First-principles data

r²SCAN run on Li3LaO3 in P21/m, No. 11 finished: atomic volume = 12 Å3/atom
r²SCAN run on Ba3Nd2Y2O9 in R32 finished: atomic volume = 18 Å3/atom